clean Mo(110) vs. a-Si3N4 bearing 4.3 NH2/nm² and 4.3 NH/nm², initial uptake of MoCl5 after the inhibitor 3-hexyne (100 Pa; a layer with a one-molecule gap in each cell wherever it stays), under 10 Pa of precursor by transition-state theory on rev-vdW-DF2//r2SCAN+rVV10 (no better than guessing on published processes) (remark: this method missed its lab check on sticking probabilities; first steps on ideal surfaces, not a film's selectivity; one patch of a glass that a learned potential made; the slab has a lower form; this approach missed its lab check on selectivity; uptake on Mo(110) may be too high; uptake on Si3N4 may be too high) => log10[uptake rate on Mo(110) / uptake rate on Si3N4] at 250 °C 0.0, log10[uptake rate on Mo(110) / uptake rate on Si3N4] at 400 °C 0.5